Simulation summary

Task: estimate the r2SCAN+SOC result for Ag3GaMgZn(100) (P21/m, no. 11) (7.4 Å thin film) (remark: doubtful).
Answer: density of states within about 0.2 eV of the Fermi level 0.380 states/eV per atom

Q: What does DFT-PBEsol give for Al5Ti4(110) (I4/mmm, no. 139) (18.3 Å thin film)?
A: The density of states within about 0.2 eV of the Fermi level is 0.916 states/eV per atom.

Q: What does r2SCAN-L give for Nb5V (C2/m, no. 12)?
A: The density of states within about 0.2 eV of the Fermi level is 1.582 states/eV per atom.

Task: estimate the rVV10 result for TaW2S3Se3 (Cm).
Answer: density of states within about 0.2 eV of the Fermi level 0.349 states/eV per atom

Task: estimate the DFT-r2SCAN result for the (010) surface of La3RuSn (P21/m) (10.9 Å film).
Answer: density of states within about 0.2 eV of the Fermi level 0.745 states/eV per atom

Task: estimate the HISS result for Pt3Sn4(001) (C2/m, no. 12) (10.8 Å thin film).
Answer: density of states within about 0.2 eV of the Fermi level 0.385 states/eV per atom

Task: estimate the BEEF-vdW result for C2GaGeSc4(11-20) (P-6m2, no. 187) (4.9 Å thin film).
Answer: density of states within about 0.2 eV of the Fermi level 0.305 states/eV per atom

Task: estimate the DFT-HSE06 result for Ir2PdTi3(101) (P4/mmm, no. 123) (11.1 Å thin film).
Answer: density of states within about 0.2 eV of the Fermi level 0.526 states/eV per atom